tetragonal AuPd2Fe in P4/mmm, #123 by OFR2 -> magnetic moment per atom 0.92 μ_B/atom
Y2Al3 in Fdd2 by DFT (r2SCAN) -> magnetic moment per atom 0.04 μ_B/atom
orthorhombic Th2CI3 in Pbcn, #60 by r2SCAN+D4 (remark: the magnetic order is undecided) -> magnetic moment per atom 0.17 μ_B/atom
tetragonal Pd15Mn5B in P4/mmm, #123 by DFT (r2SCAN) (remark: the magnetic order is undecided) -> magnetic moment per atom 1.14 μ_B/atom
trigonal Pb3Co2La9 in P-3m1, #164 by DFT (r2SCAN) -> magnetic moment per atom 0.00 μ_B/atom
monoclinic AlTi16Si31 in C2, #5 by DFT (r2SCAN) -> magnetic moment per atom 0.00 μ_B/atom
tetragonal PdBaSi3 in I4mm, #107 by DFT (r2SCAN) -> magnetic moment per atom 0.00 μ_B/atom
rhombohedral silver nitrate (AgNO3) in R-3c, #167 by hybrid DFT (HSE06) -> magnetic moment per atom 0.00 μ_B/atom
orthorhombic AgNiC4N4 in Cmcm, #63 by r2SCAN+rVV10 -> magnetic moment per atom 0.00 μ_B/atom
triclinic Bi16AlAu12La11 in P1, #1 by HSEsol -> magnetic moment per atom 0.00 μ_B/atom
orthorhombic Ir3ZrMg2 in Cmmm, #65 by DFT-PBEsol -> magnetic moment per atom 0.00 μ_B/atom
MgMn2SnO6 in R3 by r2SCAN+U -> magnetic moment per atom 0.80 μ_B/atom